With RPBE//rev-vdW-DF2, we obtain for *CH3CH2OH → *CH2CH2OH + *H on Mo(110) predosed with oxygen to 10.7 atoms nm⁻² (surface cell area 1.12 nm²) (remark: the layer has a lower arrangement that the search missed; the layer rearranges into a higher form than its reference, and a lower one may exist; any barrier to entering the layer is left out) an E_TS − E(gas-phase reactant) of 1.09 eV.

With rev-vdW-DF2, we obtain for the reaction Rh(C2H4)2(Cp)* → Rh(C2H4)2* + (Cp)* on Rh(100) (remark: this method missed its lab check; the barrier may be too low, as DFT didn't follow the whole path) an E_TS − E(gas-phase reactant) of -3.20 eV.